First-principles data

1. hexagonal ordered Si0.5Sn0.5 in P6_3mc, No. 186: HSE06 theoretical min. direct gap 0.779 eV
2. monoclinic ordered ZnS0.75Te0.25 in Cm, No. 8: GLLB-SC effective mass of electrons 0.19 m_e